Calculated properties

Compound  Case  Theory  Remark  Result
thermal ALD of NiAl on Al-terminated NiAl(100) from Ni(iPr-dad)2, then Al(CH3)2Cl, then H2  doses: 10 Pa for 2 s then 100 Pa for 10 s then 100 Pa for 10 s, with 5 s purges, iPr-dad: 1,4-diisopropyl-1,4-diazabutadiene  a mean-field microkinetic model on RPBE//rev-vdW-DF2 (worse than guessing on published processes)  this model missed its lab check; the model has no sink for the precursor's carbon, so any that stays limits growth; some by-products' volatility is assumed; saturation is unsure, as dense layers rebuild the surface; no growth of NiAl; that may be false, as this functional puts deposition too far uphill  net Al growth per cycle (100 °C) 0.00 atoms/nm²; net Ni growth per cycle (100 °C) 0.00 atoms/nm²
thermal ALD cycle Ru(acac)3 → Al(CH3)2Cl → H2 for RuAl on the Al-terminated (100) face of RuAl  doses: 10 Pa for 2 s then 100 Pa for 10 s then 100 Pa for 10 s, with 5 s purges, acac: acetylacetonate  a mean-field microkinetic model on optB88-vdW//rev-vdW-DF2 (worse than guessing on published processes)  this model missed its lab check; the model has no sink for the precursor's carbon, so any that stays limits growth; saturation is unsure, as dense layers rebuild the surface; no growth of RuAl, with solid Al2O3 favoured; that may be false, as this functional puts deposition too far uphill  net Al growth per cycle (300 °C) 0.00 atoms/nm²; net Ru growth per cycle (300 °C) 0.00 atoms/nm²
thermal ALD of RhAl on Al/Rh-terminated RhAl(110) from Rh(Me-amd)(CO)2, then Al(C2H5)3  doses: 10 Pa for 2 s then 100 Pa for 10 s, with 5 s purges, Me-amd: N,N'-dimethylacetamidinate  a mean-field microkinetic model on rev-vdW-DF2 (worse than guessing on published processes)  this model missed its lab check; growth from the precursor alone may be false; the precursor already loosens a ligand as it lands; the model has no sink for the precursor's carbon, so any that stays limits growth; by-products leave only because the model's crowding weakens their binding; unlimited, CVD-like growth from an endless supply of gas, off the film's composition  net Al growth per cycle (100 °C) 0.00 atoms/nm²; net Rh growth per cycle (100 °C) 1.5 atoms/nm²
thermal ALD of CuAl on Al/Cu-terminated η2-CuAl(001) (axes b < c < a) from Cu(dmap)2, then AlH3(N(CH3)3)  doses: 10 Pa for 2 s then 100 Pa for 10 s, with 5 s purges, dmap: 1-dimethylamino-2-propoxide  a mean-field microkinetic model on optB88-vdW//rev-vdW-DF2 (worse than guessing on published processes)  this model missed its lab check; growth from the precursor alone may be false; the precursor already loosens a ligand as it lands; the model has no sink for the precursor's carbon, so any that stays limits growth; saturation is unsure, as dense layers rebuild the surface; unlimited, CVD-like growth from an endless supply of gas, off the film's composition, with solid Al2O3 favoured; the co-reactant alone keeps depositing its own metal  net Al growth per cycle (200 °C) 180000 atoms/nm²; net Cu growth per cycle (200 °C) 2.3 atoms/nm²